- BaIr<sub>2</sub>Sn<sub>2</sub> (Cmme, no. 67), Ni incorporated on the Ir sublattice (Ni<sub>Ir</sub>) (4-fold site), 1/12 substitution: HSE06 substitution energy E<sub>sub</sub> 0.45 eV
- L12 Rh<sub>3</sub>Ta, Ru incorporated on the Ta sublattice (Ru<sub>Ta</sub>), 1/8 substitution: HSE06 substitution energy E<sub>sub</sub> 4.39 eV
- Co<sub>2</sub>GeMn (Fm-3m, no. 225), Pd incorporated on the Ge sublattice (Pd<sub>Ge</sub>), 1/8 substitution: SevenNet-l3i5 (machine-learned potential) substitution energy E<sub>sub</sub> 0.72 eV
- HfO<sub>8</sub>SiSn<sub>2</sub> (I-4m2, no. 119), Ge incorporated on the Si sublattice (Ge<sub>Si</sub>), 1/4 substitution: HSE06 (remark: doubtful: it includes the strain energy of another functional's geometry) substitution energy E<sub>sub</sub> 3.49 eV
- Ni<sub>2</sub>Si<sub>3</sub> (P6<sub>3</sub>/mmc, no. 194), Al incorporated on the Ni sublattice (Al<sub>Ni</sub>), 1/12 substitution: BLYP (remark: doubtful: it includes the strain energy of another functional's geometry) substitution energy E<sub>sub</sub> 1.43 eV
- BaO<sub>3</sub>Ti (C222<sub>1</sub>, no. 20), Bi incorporated on the Ba sublattice (Bi<sub>Ba</sub>) (site 1 of 2), 1/6 substitution: SevenNet-0+D3(BJ) (machine-learned potential) substitution energy E<sub>sub</sub> 4.79 eV
- Al<sub>3</sub>As<sub>2</sub>InSb<sub>2</sub> (Cm, no. 8), Hg incorporated on the In sublattice (Hg<sub>In</sub>), 1/4 substitution: HSE06 (remark: doubtful: it includes the strain energy of another functional's geometry) substitution energy E<sub>sub</sub> 1.33 eV
- Au5Ag5Sn2 (C2/m), Ga substituting for Sn, 1 in 6: SOGGA11 (remark: doubtful: it includes the strain energy of another functional's geometry) substitution energy E<sub>sub</sub> 0.18 eV
- Al<sub>6</sub>Ge<sub>5</sub> (R-3c, no. 167), Cd incorporated on the Ge sublattice (Cd<sub>Ge</sub>) (6-fold site), 1/20 substitution: r²SCAN+rVV10+SOC (remark: doubtful: it includes the strain energy of another functional's geometry) substitution energy E<sub>sub</sub> 1.47 eV
- HgPo (P3<sub>1</sub>21, no. 152), Ga incorporated on the Hg sublattice (Ga<sub>Hg</sub>), 1/12 substitution: PET-MAD-S 1.6 (machine-learned potential) substitution energy E<sub>sub</sub> -0.28 eV
- GePt<sub>2</sub>Y (Pnma, no. 62), In incorporated on the Ge sublattice (In<sub>Ge</sub>), 1/8 substitution: PET-OMat-S (machine-learned potential) substitution energy E<sub>sub</sub> 0.84 eV
- ordered YTe<sub>0.5</sub>S<sub>0.5</sub> (P6<sub>3</sub>/mmc, no. 194), Se incorporated on the S sublattice (Se<sub>S</sub>), 1/8 substitution: PET-MAD-S 1.6 (machine-learned potential) substitution energy E<sub>sub</sub> 0.56 eV
- Ge<sub>5</sub>Si<sub>2</sub>Sn<sub>5</sub> (P3m1, no. 156), As incorporated on the Ge sublattice (As<sub>Ge</sub>) (site 1 of 5), 1/15 substitution: MACE-MPA-0 (machine-learned potential) substitution energy E<sub>sub</sub> -0.07 eV
- Ag<sub>3</sub>AuSc<sub>2</sub> (P4mm, no. 99), W incorporated on the Sc sublattice (W<sub>Sc</sub>) (next to 9 Ag and 1 Au), 1/8 substitution: r²SCAN+SOC (remark: doubtful: it includes the strain energy of another functional's geometry) substitution energy E<sub>sub</sub> 3.94 eV
- BiTeO4 (P1), I substituting for Te (3-fold site), 1 in 8: PBEsol substitution energy E<sub>sub</sub> 3.16 eV
- CaRhSb<sub>2</sub> (R3m, no. 160), Bi incorporated on the Sb sublattice (Bi<sub>Sb</sub>) (site 2 of 2), 1/16 substitution: MACE-MPA-0 (machine-learned potential) substitution energy E<sub>sub</sub> 0.37 eV